| formula | system | theory | remark | result |
|---|---|---|---|---|
| w-Al0.75Sc0.25N with 18.8% Hf and 6.25% compensating vacancies on the cation sublattice | fully relaxed, single Al24Sc12Hf9N48 SQS, single domain | r2SCAN+rVV10 | this method missed its lab check | piezoelectric constant d33 62.4 pm/V; piezoelectric constant d31 -20.6 pm/V; piezoelectric constant d15 -0.2 pm/V; piezoelectric constant d33,f of a clamped film (along c) 27.21 pm/V |
| Ca-doped polar orthorhombic Hf0.5Zr0.5O2 (Pca2₁) with Ca on 9.38% of cation sites and charge-compensating vacancies on 4.69% of O sites | stress-free, one Zr15Hf14Ca3O61 SQS, monodomain, 1 = long axis, 3 = polarization direction with fluorite as the nonpolar reference | r2SCAN+rVV10 | not checked against measurements; a more distorted form of the stress-free polar phase is lower; uncertain, as one strain is very soft | piezoelectric constant d33 -1.7 pm/V; piezoelectric constant d31 21.3 pm/V; piezoelectric constant d32 -18.4 pm/V; piezoelectric constant d15 5.1 pm/V; piezoelectric constant d24 9.0 pm/V |
| Sc-doped polar orthorhombic ZrO2 (Pca2₁) with Sc on 12.5% of cation sites and charge-compensating vacancies on 3.12% of O sites | stress-free, one Zr28Sc4O62 SQS, monodomain, 1 = long axis, 3 = polarization direction with fluorite as the nonpolar reference | LDA | not checked against measurements; the polar phase is strongly distorted; functionals disagree widely | piezoelectric constant d33 -0.3 pm/V; piezoelectric constant d33,f of a clamped film (along c) 1.36 pm/V |
| polar o-HfO2 co-doped on the cation sublattice with In (3.12%) and Nb (3.12%) | stress-free, one Hf30InNbO64 SQS, monodomain, 1 = long axis, 3 = polarization direction with fluorite as the nonpolar reference | r2SCAN+rVV10 | not checked against measurements | piezoelectric constant d33 -2.0 pm/V; piezoelectric constant d31 -3.1 pm/V; piezoelectric constant d32 -1.8 pm/V; piezoelectric constant d15 -2.6 pm/V; piezoelectric constant d24 6.7 pm/V; piezoelectric constant d33,f of a clamped film (along c) -3.49 pm/V |
| ZrO2:La (Pca2₁, La on 6.25% of cation sites, 1.56% of O sites vacant for charge balance), dopants filling adjacent (010) cation planes in turn | zero stress, Zr30La2O63 supercell, single domain, axis 1 ∥ long axis, axis 3 ∥ P (fluorite reference) | HSE06 | not checked against measurements | piezoelectric constant d33 -1.7 pm/V; piezoelectric constant d31 -6.0 pm/V; piezoelectric constant d32 -2.1 pm/V; piezoelectric constant d15 -7.4 pm/V; piezoelectric constant d24 6.9 pm/V; piezoelectric constant d33,f of a clamped film (along c) -3.87 pm/V |
| polar o-ZrO2 co-doped on the cation sublattice with Sr (3.12%) and W (3.12%) | stress-free, one Zr30SrWO64 SQS, monodomain, 1 = long axis, 3 = polarization direction with fluorite as the nonpolar reference | LDA | not checked against measurements | piezoelectric constant d33 -3.9 pm/V; piezoelectric constant d31 -1.8 pm/V; piezoelectric constant d32 -2.5 pm/V; piezoelectric constant d15 -2.1 pm/V; piezoelectric constant d24 9.8 pm/V; piezoelectric constant d33,f of a clamped film (along c) -5.43 pm/V |
| Mn-doped polar orthorhombic ZrO2 (Pca2₁) with Mn on 3.12% of cation sites and charge-compensating vacancies on 1.56% of O sites | stress-free, one Zr31MnO63 SQS, monodomain, 1 = long axis, 3 = polarization direction with fluorite as the nonpolar reference | PBEsol | not checked against measurements | piezoelectric constant d33 -2.1 pm/V; piezoelectric constant d31 -2.2 pm/V; piezoelectric constant d32 -3.3 pm/V; piezoelectric constant d15 -3.0 pm/V; piezoelectric constant d24 9.9 pm/V; piezoelectric constant d33,f of a clamped film (along c) -3.95 pm/V |
| wurtzite GaN with 18.8% Be on the cation sublattice compensated by V_N on 6.25% of N sites | fully relaxed, single Ga39Be9N45 SQS, single domain | HSE06 | the same calculation in r2SCAN+rVV10 missed its lab check | piezoelectric constant d33 3.0 pm/V; piezoelectric constant d31 -1.6 pm/V; piezoelectric constant d15 -2.8 pm/V; piezoelectric constant d33,f of a clamped film (along c) 2.17 pm/V |
| wurtzite Al0.75Sc0.25N in which Hf replaces 4.17% of the cations and C replaces 4.17% of the anions | fully relaxed, single Al34Sc12Hf2C2N46 SQS, single domain | LDA | the same calculation in r2SCAN+rVV10 missed its lab check | piezoelectric constant d33 26.0 pm/V; piezoelectric constant d31 -9.2 pm/V; piezoelectric constant d15 -2.4 pm/V; piezoelectric constant d33,f of a clamped film (along c) 13.79 pm/V |
| Lu-doped polar orthorhombic HfO2 (Pca2₁) with Lu on 18.8% of cation sites and charge-compensating vacancies on 4.69% of O sites | stress-free, one Hf26Lu6O61 SQS, monodomain, 1 = long axis, 3 = polarization direction with fluorite as the nonpolar reference | PBEsol | not checked against measurements; the polar phase is strongly distorted; a more distorted form of the stress-free polar phase is lower | piezoelectric constant d33 0.3 pm/V; piezoelectric constant d31 3.7 pm/V; piezoelectric constant d32 -1.5 pm/V; piezoelectric constant d15 7.0 pm/V; piezoelectric constant d24 15.8 pm/V; piezoelectric constant d33,f of a clamped film (along c) 0.74 pm/V |
| Be-doped polar orthorhombic HfO2 (Pca2₁) with Be on 3.12% of cation sites and charge-compensating vacancies on 1.56% of O sites | stress-free, one Hf31BeO63 SQS, monodomain, 1 = long axis, 3 = polarization direction with fluorite as the nonpolar reference | LDA | not checked against measurements | piezoelectric constant d33 -3.6 pm/V; piezoelectric constant d31 -1.0 pm/V; piezoelectric constant d32 -2.1 pm/V; piezoelectric constant d15 -0.8 pm/V; piezoelectric constant d24 7.3 pm/V; piezoelectric constant d33,f of a clamped film (along c) -4.68 pm/V |
| polar orthorhombic ZrO2 with Si substituting for 3.12% of the cations | stress-free, one Zr31SiO64 SQS, monodomain, 1 = long axis, 3 = polarization direction with fluorite as the nonpolar reference | LDA | not checked against measurements | piezoelectric constant d33 -3.4 pm/V; piezoelectric constant d31 -1.8 pm/V; piezoelectric constant d32 -3.0 pm/V; piezoelectric constant d15 -3.2 pm/V; piezoelectric constant d24 12.6 pm/V; piezoelectric constant d33,f of a clamped film (along c) -4.96 pm/V |
| wurtzite-structure AlN containing 12.5 at.% magnesium and 4.17 at.% molybdenum relative to total cations | fully relaxed, single Al40Mg6Mo2N48 SQS, single domain | r2SCAN+rVV10 | this method missed its lab check | piezoelectric constant d33 8.7 pm/V; piezoelectric constant d31 -3.2 pm/V; piezoelectric constant d15 -2.5 pm/V; piezoelectric constant d33,f of a clamped film (along c) 6.36 pm/V |
| wurtzite-structure AlN containing 16.7 at.% boron and 16.7 at.% gadolinium relative to total cations | fully relaxed, single Al32B8Gd8N48 SQS, single domain | LDA | the same calculation in r2SCAN+rVV10 missed its lab check | piezoelectric constant d33 10.4 pm/V; piezoelectric constant d31 -4.8 pm/V; piezoelectric constant d15 -4.6 pm/V; piezoelectric constant d33,f of a clamped film (along c) 6.54 pm/V |
| Be-substituted wurtzite ZnO (4.17% cation-site substitution) | fully relaxed, single Zn46Be2O48 SQS, single domain | LDA | the same calculation in r2SCAN+rVV10 missed its lab check | piezoelectric constant d33 10.9 pm/V; piezoelectric constant d31 -5.6 pm/V; piezoelectric constant d15 -13.2 pm/V; piezoelectric constant d33,f of a clamped film (along c) 5.26 pm/V |
| wurtzite-structure Al0.75Sc0.25N containing 4.17 at.% calcium and 4.17 at.% silicon relative to total cations | fully relaxed, single Al32Sc12Si2Ca2N48 SQS, single domain | LDA | the same calculation in r2SCAN+rVV10 missed its lab check | piezoelectric constant d33 18.7 pm/V; piezoelectric constant d31 -7.0 pm/V; piezoelectric constant d15 -3.5 pm/V; piezoelectric constant d33,f of a clamped film (along c) 10.57 pm/V |
| polar orthorhombic (Pca21) Hf0.5Zr0.5O2 with Y on 6.25% of the cation sites and F on 3.12% of the anion sites | stress-free, one quasi-random Hf15Zr15Y2O62F2 cell, single domain, axis 1 the long one and 3 along the polarization as counted from fluorite | HSE06 | not checked against measurements | piezoelectric constant d33 -1.6 pm/V; piezoelectric constant d31 -4.0 pm/V; piezoelectric constant d32 -2.0 pm/V; piezoelectric constant d15 -3.8 pm/V; piezoelectric constant d24 6.2 pm/V; piezoelectric constant d33,f of a clamped film (along c) -3.23 pm/V |
| Cd-doped polar orthorhombic HfO2 (Pca2₁) with Cd on 6.25% of cation sites and charge-compensating vacancies on 3.12% of O sites | stress-free, one Hf30Cd2O62 SQS, monodomain, 1 = long axis, 3 = polarization direction with fluorite as the nonpolar reference | LDA | not checked against measurements | piezoelectric constant d33 -2.1 pm/V; piezoelectric constant d31 -0.6 pm/V; piezoelectric constant d32 -2.4 pm/V; piezoelectric constant d15 -0.6 pm/V; piezoelectric constant d24 6.9 pm/V; piezoelectric constant d33,f of a clamped film (along c) -3.20 pm/V |
| Y,Ce-codoped polar orthorhombic (Pca2_1) Hf0.5Zr0.5O2 with Y on 12.5% and Ce on 6.25% of the cation sites and compensating vacancies on 3.12% of the O sites | stress-free, one Hf13Zr13Y4Ce2O62 SQS, monodomain, 1 = long axis, 3 = polarization direction with fluorite as the nonpolar reference | PBEsol | not checked against measurements; the polar phase is strongly distorted; a more distorted form of the stress-free polar phase is lower; functionals disagree widely | piezoelectric constant d33 -1.5 pm/V; piezoelectric constant d33,f of a clamped film (along c) -0.88 pm/V |
| wurtzite GaN with Mg on 4.17% of the cation sites and Ge on 4.17% of the cation sites | stress-free, one quasi-random Ga44Mg2Ge2N48 cell, single domain | r2SCAN | the same calculation in r2SCAN+rVV10 missed its lab check | piezoelectric constant d33 2.6 pm/V; piezoelectric constant d31 -1.4 pm/V; piezoelectric constant d15 -3.0 pm/V; piezoelectric constant d33,f of a clamped film (along c) 1.94 pm/V |
| polar orthorhombic (Pca21) HfO2 with Si on 3.12% of the cation sites | stress-free, one quasi-random Hf31SiO64 cell, single domain, axis 1 the long one and 3 along the polarization as counted from fluorite | r2SCAN | not checked against measurements | piezoelectric constant d33 -1.9 pm/V; piezoelectric constant d31 -6.0 pm/V; piezoelectric constant d32 -1.4 pm/V; piezoelectric constant d15 -7.0 pm/V; piezoelectric constant d24 10.4 pm/V; piezoelectric constant d33,f of a clamped film (along c) -3.67 pm/V |
| wurtzite Al0.67Sc0.33N with La on 16.7% of the cation sites | stress-free, one quasi-random Al24Sc16La8N48 cell, single domain | HSE06 | the same calculation in r2SCAN+rVV10 missed its lab check | piezoelectric constant d33 21.9 pm/V; piezoelectric constant d31 -9.6 pm/V; piezoelectric constant d15 -6.3 pm/V; piezoelectric constant d33,f of a clamped film (along c) 10.58 pm/V |
| polar o-HfO2 co-doped on the cation sublattice with Si (3.12%) and Sn (3.12%) | stress-free, one Hf30SiSnO64 SQS, monodomain, 1 = long axis, 3 = polarization direction with fluorite as the nonpolar reference | LDA | not checked against measurements | piezoelectric constant d33 -2.5 pm/V; piezoelectric constant d31 -3.9 pm/V; piezoelectric constant d32 -1.8 pm/V; piezoelectric constant d15 -4.1 pm/V; piezoelectric constant d24 8.1 pm/V; piezoelectric constant d33,f of a clamped film (along c) -4.24 pm/V |
| Sb-substituted wurtzite AlN (25% cation-site substitution) | fully relaxed, single Al36Sb12N48 SQS, single domain | r2SCAN | the same calculation in r2SCAN+rVV10 missed its lab check | piezoelectric constant d33 -0.2 pm/V; piezoelectric constant d31 0.9 pm/V; piezoelectric constant d15 -1.9 pm/V; piezoelectric constant d33,f of a clamped film (along c) 0.43 pm/V |
| wurtzite Al0.67Sc0.33N with Be on 18.8% of the cation sites and compensating vacancies on 6.25% of the N sites | stress-free, one quasi-random Al23Sc16Be9N45 cell, single domain | r2SCAN+rVV10 | this method missed its lab check | piezoelectric constant d33 30.4 pm/V; piezoelectric constant d31 -10.7 pm/V; piezoelectric constant d15 -0.8 pm/V; piezoelectric constant d33,f of a clamped film (along c) 15.79 pm/V |
| wurtzite-structure GaN containing 2.08 at.% lithium and 4.17 at.% hafnium relative to total cations | fully relaxed, single Ga45Hf2LiN48 SQS, single domain | HSE06 | the same calculation in r2SCAN+rVV10 missed its lab check | piezoelectric constant d33 3.4 pm/V; piezoelectric constant d31 -1.6 pm/V; piezoelectric constant d15 -3.0 pm/V; piezoelectric constant d33,f of a clamped film (along c) 2.50 pm/V |
| w-Al0.67Sc0.33N with 12.5% Hf and 4.17% compensating vacancies on the cation sublattice | fully relaxed, single Al24Sc16Hf6N48 SQS, single domain | r2SCAN | the same calculation in r2SCAN+rVV10 missed its lab check; functionals disagree widely | piezoelectric constant d33 40.3 pm/V; piezoelectric constant d33,f of a clamped film (along c) 19.27 pm/V |
| wurtzite GaN with Sc on 25% of the cation sites, with the dopants confined to every second basal plane | stress-free, Ga36Sc12N48 cell, single domain | HSE06 | the same calculation in r2SCAN+rVV10 missed its lab check | piezoelectric constant d33 5.8 pm/V; piezoelectric constant d31 -2.5 pm/V; piezoelectric constant d15 -3.8 pm/V; piezoelectric constant d33,f of a clamped film (along c) 3.92 pm/V |
| wurtzite GaN with Ca on 12.5% of the cation sites and Zr on 12.5% of the cation sites | stress-free, one quasi-random Ga36Ca6Zr6N48 cell, single domain | r2SCAN+rVV10 | this method missed its lab check | piezoelectric constant d33 9.6 pm/V; piezoelectric constant d31 -3.9 pm/V; piezoelectric constant d15 -3.9 pm/V; piezoelectric constant d33,f of a clamped film (along c) 5.96 pm/V |
| Gd,Ti-codoped polar orthorhombic (Pca2_1) HfO2 with Gd on 6.25% and Ti on 3.12% of the cation sites and compensating vacancies on 1.56% of the O sites | stress-free, one Hf29Gd2TiO63 SQS, monodomain, 1 = long axis, 3 = polarization direction with fluorite as the nonpolar reference | r2SCAN+rVV10 | not checked against measurements | piezoelectric constant d33 -1.6 pm/V; piezoelectric constant d31 -2.6 pm/V; piezoelectric constant d32 -1.7 pm/V; piezoelectric constant d15 -2.1 pm/V; piezoelectric constant d24 7.9 pm/V; piezoelectric constant d33,f of a clamped film (along c) -2.97 pm/V |
| HfO2:Al (Pca2₁, Al on 12.5% of cation sites, 3.12% of O sites vacant for charge balance), dopants filling adjacent (010) cation planes in turn | zero stress, Hf28Al4O62 supercell, single domain, axis 1 ∥ long axis, axis 3 ∥ P (fluorite reference) | r2SCAN | not checked against measurements | piezoelectric constant d33 -2.5 pm/V; piezoelectric constant d31 -3.6 pm/V; piezoelectric constant d32 -1.3 pm/V; piezoelectric constant d15 -6.5 pm/V; piezoelectric constant d24 4.8 pm/V; piezoelectric constant d33,f of a clamped film (along c) -3.97 pm/V |
| w-AlN:In with In at 25% of cation sites, located in every other (0001) cation plane | fully relaxed Al36In12N48 supercell, single-domain | HSE06 | the same calculation in r2SCAN+rVV10 missed its lab check | piezoelectric constant d33 4.6 pm/V; piezoelectric constant d31 -2.2 pm/V; piezoelectric constant d15 -4.0 pm/V; piezoelectric constant d33,f of a clamped film (along c) 3.31 pm/V |